First-principles data

splitting of Mo(C6H6)(CO)3* into Mo(CO)3* and C6H6* on the (110) face of molybdenum with preadsorbed hydrogen at 11.4 × 10¹⁴ cm⁻², surface cell area 1.75 nm² by optB88-vdW//rev-vdW-DF2 (remark: the same calculation in rev-vdW-DF2 missed its lab check on clean surfaces' barriers; the surface itself rearranges; only an estimate, as no saddle converged) -> activation barrier from the adsorbed reactant 4.19 eV, energy of the transition state relative to the gas-phase reactant -0.04 eV
reaction Rh(acac)(cod)* → Rh(acac)* + cod* on Rh(211) precovered with 4.5 Si per nm², 1.78 nm² cell, acac: acetylacetonate, cod: 1,5-cyclooctadiene by optB88-vdW//rev-vdW-DF2 (remark: the same calculation in rev-vdW-DF2 missed its lab check on clean surfaces' barriers; DFT didn't follow the whole path) -> activation barrier from the adsorbed reactant 1.01 eV, energy of the transition state relative to the gas-phase reactant -2.18 eV
bond scission of adsorbed CHC(CF3)(O)O that gives CHC(CF3)O* and O* on iridium (100) by optB88-vdW//rev-vdW-DF2 (remark: the same calculation in rev-vdW-DF2 missed its lab check; the barrier may be too low, as DFT didn't follow the whole path) -> activation barrier from the adsorbed reactant 0.12 eV
Mo(PF3)5* dissociating to Mo(PF3)4* + PF3* on Mo/Si-terminated tetragonal MoSi2 (110) by optB88-vdW//rev-vdW-DF2 (remark: the same calculation in rev-vdW-DF2 missed its lab check; only an estimate, as no saddle converged) -> activation barrier from the adsorbed reactant 0.16 eV
reaction Ru(dmpd)2* → Ru(CH3C(CH)CHC(CH2)CH3)(dmpd)* + H* on Ru(10-15) precovered with 5.9 O per nm², 1.69 nm² cell, dmpd: 2,4-dimethylpentadienyl by RPBE//rev-vdW-DF2 (remark: the layer rearranges into a higher form than its reference, and a lower one may exist; the search may have missed a lower arrangement of the layer; the reactant is unbound in this method, so this means little) -> activation barrier from the adsorbed reactant 0.56 eV
reaction Ru(acac)(CO)2* → Ru(acac)(CO)* + CO* on Al/Ru-terminated RuAl(110), acac: acetylacetonate by r2SCAN+rVV10//rev-vdW-DF2 (remark: the same calculation in rev-vdW-DF2 missed its lab check; the energy of spin polarization is rev-vdW-DF2's; the slab's lower magnetic state isn't used) -> activation barrier from the adsorbed reactant 0.24 eV
the reaction Al(Me-amd)Cl2* → Al(Me-amd)Cl* + Cl* on Al-terminated NiAl(100), Me-amd: N,N'-dimethylacetamidinate by optB88-vdW//rev-vdW-DF2 (remark: the same calculation in rev-vdW-DF2 missed its lab check) -> activation barrier from the adsorbed reactant 0.48 eV, energy of the transition state relative to the gas-phase reactant -3.15 eV
reaction Al(C2H5)3Cl* → Al(C2H5)3* + Cl* on Al-terminated D023-ZrAl3(110) by RPBE//rev-vdW-DF2 (remark: only an estimate, as no saddle converged; further bonds break past the saddle) -> activation barrier from the adsorbed reactant 0.30 eV
reaction Al(N(CH3)2)2(acac)* → Al(N(CH3)2)(acac)* + N(CH3)2* on Al/Cu-terminated η2-CuAl(001) (axes b < c < a), acac: acetylacetonate by optB88-vdW//rev-vdW-DF2 (remark: the same calculation in rev-vdW-DF2 missed its lab check) -> activation barrier from the adsorbed reactant 0.48 eV, energy of the transition state relative to the gas-phase reactant -2.95 eV
surface reaction CH3NCH_ads → CH3N_ads + CH_ads at the Co/Si-terminated (110) surface of CoSi2 by r2SCAN+rVV10//rev-vdW-DF2 (remark: the same calculation in rev-vdW-DF2 missed its lab check) -> activation barrier from the adsorbed reactant 1.02 eV